First-principles data

Gd2W4O15 in P21/c by DFT (r2SCAN) → mean atomic volume 16.3 Å³ per atom